DFT results

crystal, symmetry, case, method, result
Nb4Ni3Rh5 intermetallic, "Pm, #6", -, SevenNet-0 (machine-learned potential), incompressibility 210 GPa
lead gallium oxide (Pb2Ga2O5), "Immm, #71", fixed Pb2Al2O5 cell, evGW0@PBEsol, calculated band-gap energy 3.52 eV